DFT results

B2 SmRh(100)/tetragonal BaSrTi$_2$O$_6$(110) [perovskite (100)] stack by r2SCAN+rVV10 (remark: this method failed a lab check: work of separation) => work of separation 2.23 J/m²
tetragonal AgLaOS(001)/cubic GaAs(100) stack by r2SCAN+rVV10 => work of separation 1.63 J/m², shortest distance across 2.30 Å, interface dipole -0.175 eV
rhombohedral La$_2$GeI$_2$(0001)/cubic GaAs(111)B stack by r2SCAN+rVV10 => work of separation 0.204 J/m², shortest distance across 2.95 Å, interface dipole -0.439 eV
Fm-3m MnS(100) on R-3c Al2O3(11-23) by r2SCAN+rVV10 => work of separation 1.39 J/m², shortest distance across 2.10 Å, interface dipole 0.906 eV